Calculated properties

ordered ReSe0.5Te1.5 (P3m1) by PBE -> net magnetic moment μ 0.17 μB/atom
CuScGaO4 (R3m) by PBEsol -> net magnetic moment μ 0.12 μB/atom
IrCo2Ni (Pmm2) by r2SCAN+rVV10 -> net magnetic moment μ 1.30 μB/atom
HfZr2VS8 (P3m1) by PBE -> net magnetic moment μ 0.08 μB/atom
LuDyFe4 (F-43m), +2.4% biaxial strain in the (001) plane by SCAN -> net magnetic moment μ 0.46 μB/atom
VSnS3Se (P3m1), +3.6% shear strain between [11-20] and [1-100] by LDA -> net magnetic moment μ 0.17 μB/atom
CoCu (P4/mmm) by PBEsol -> net magnetic moment μ 0.84 μB/atom
AuMn (Pm-3m) by LDA (VWN) (remark: not the ground state) -> net magnetic moment μ 1.97 μB/atom
Ba3V2O7 (I4/mmm) by PBE -> net magnetic moment μ 0.16 μB/atom
BaInCrO4 (P-6) by r2SCAN -> net magnetic moment μ 0.14 μB/atom
NbMoO5 (Amm2) by PBE -> net magnetic moment μ 0.09 μB/atom
FeCoC2 (Pmc21) by PBE -> net magnetic moment μ 0.73 μB/atom
cubic CrN by PBE (remark: not the ground state) -> net magnetic moment μ 1.37 μB/atom
MnIr2Au (Pmm2), on the lattice of MnCo2Au by r2SCAN -> net magnetic moment μ 1.01 μB/atom
B2 MnZn (Pm-3m), +1.6% equibiaxial strain in (001) by PW91 -> net magnetic moment μ 0.00 μB/atom
MnCr2O4 (I41md) by PBE -> net magnetic moment μ 0.00 μB/atom [experiment: MnCr2O4 (Fd-3m): saturation moment per atom 0.176 μB]
MnRuPtNi9 (P4mm) by PBEsol -> net magnetic moment μ 0.50 μB/atom
CdMnTe2 (Pm) by PBE0 -> net magnetic moment μ 0.00 μB/atom
SrCo4O7 (C2/c) by r2SCAN -> net magnetic moment μ 0.00 μB/atom
FeIr3 (Pm-3m) by PBE (remark: not the ground state) -> net magnetic moment μ 0.78 μB/atom
MnVCS (P3m1), +2.4% biaxial strain in the (0001) plane, other dimensions held by PBEsol -> net magnetic moment μ 0.51 μB/atom
TlCoZrF7 (Cmcm) by PBE+U -> net magnetic moment μ 0.30 μB/atom
CrOBr, sheet by HSEsol -> net magnetic moment μ 1.00 μB/atom
MnFePtNi (P4mm), -0.8% equibiaxial strain in (110) by PBEsol -> net magnetic moment μ 1.83 μB/atom